* gas-phase dissociative ionization e⁻ + Ti(vinyl)(OMe)3 → Ti(OMe)3 + C2H3⁺ + 2 e⁻: PBE0-D3(BJ)//ωB97X-D3(BJ) (remark: not checked against measurements) thermochemical threshold energy at 0 K 11.38 eV
* dissociative electron attachment to gas-phase V(NH$_{2}$)$_{2}$ producing V(NH$_{2}$)⁻ and NH$_{2}$: r²SCAN-D4//ωB97X-D3(BJ) (remark: not checked against measurements) thermochemical threshold energy at 0 K 3.25 eV
* the gas-phase dissociative ionization e⁻ + SiH3(OMe) → SiH2(OMe) + H⁺ + 2 e⁻: PBE0-D3(BJ)//ωB97X-D3(BJ) (remark: not checked against measurements) thermochemical threshold energy at 0 K 17.35 eV
* gas-phase dissociative ionization e⁻ + NiCp → Ni + Cp⁺ + 2 e⁻: r²SCAN-D4//ωB97X-D3(BJ) (remark: not checked against measurements; an electronic state is unsure) thermochemical threshold energy at 0 K 10.95 eV
* gas-phase dissociative ionization e⁻ + 2-C5F8 → CF3CFCCCF3⁺ + F + 2 e⁻, parent molecule: octafluoro-2-pentyne: ωB97M-V//ωB97X-D3(BJ) thermochemical threshold energy at 0 K 13.70 eV
* the gas-phase dissociative electron attachment e⁻ + NiCl2 → NiCl⁻ + Cl: CCSD(T)//ωB97X-D3(BJ) (remark: not checked against measurements; a ground state's spin is unsure) thermochemical threshold energy at 0 K 2.52 eV
* electron-induced cleavage of a free Sn(OH)$_{2}$ molecule into neutral Sn(OH), the OH⁺ fragment ion and 2 outgoing electrons: PBE0-D3(BJ)//ωB97X-D3(BJ) (remark: not checked against measurements) thermochemical threshold energy at 0 K 16.93 eV
* the gas-phase dissociative ionization e⁻ + Zn(dmae) → Zn⁺ + dmae + 2 e⁻, dmae: 2-dimethylaminoethoxo: ωB97M-V//ωB97X-D3(BJ) (remark: not checked against measurements) thermochemical threshold energy at 0 K 11.04 eV
* gas-phase DEA reaction WF$_{4}$Cl + e⁻ → WF$_{4}$ + Cl⁻: r²SCAN-D4//ωB97X-D3(BJ) (remark: not checked against measurements) thermochemical threshold energy at 0 K -0.08 eV
* gas-phase dissociative ionization e⁻ + AsH2(SMe) → AsH(SMe) + H⁺ + 2 e⁻: B2GP-PLYP-D3(BJ)//ωB97X-D3(BJ) (remark: not checked against measurements) thermochemical threshold energy at 0 K 16.33 eV
* gas-phase DEA reaction MnO$_{3}$Cl + e⁻ → MnO$_{2}$Cl + O⁻: r²SCAN-D4//ωB97X-D3(BJ) (remark: not checked against measurements; the double hybrid and the other functionals disagree; a ground state's spin is unsure) thermochemical threshold energy at 0 K 2.35 eV
* gas-phase ion-pair formation e⁻ + AlH(OEt) → AlH⁻ + OEt⁺ (rearranged) + e⁻: PBE0-D3(BJ)//ωB97X-D3(BJ) (remark: not checked against measurements) thermochemical threshold energy at 0 K 9.44 eV